Calculated properties

1. InGaZnO4 with an amorphous structure, O atom (of those within 4 Å) whose 1s level changes most at an O vacancy (charge +2): LAK with a full core hole on r2SCAN geometries (remark: such values missed their lab check; a learned potential made the glass; some sites include a lasting rearrangement of the glass) shift of the onset of the O K-edge absorption (relative to the same atom without the defect, mean over the 6 sites where it's bonded to 1 In, 1 Ga and 1 Zn) -0.21 eV, shift of the onset of the O K-edge absorption (relative to the same atom without the defect, mean over the 9 sites where it's bonded to 1 In, 1 Ga and 2 Zn) 0.06 eV, mean shift of the O K-edge absorption onset for the 3 sites coordinated by 1 In and 2 Zn, relative to the same atom in the defect-free structure -0.12 eV, ⟨ΔE_centroid⟩ (O K-edge XAS, same atom with defect minus without, mean over 64 sites) -0.12 eV, minimum signed shift among 64 sites of the O K-edge NEXAFS centroid from that of the same atom in the defect-free cell -0.77 eV, shift in the centre of gravity of the O K-edge absorption with respect to the same atom in the absence of the defect, maximum across 64 sites 0.62 eV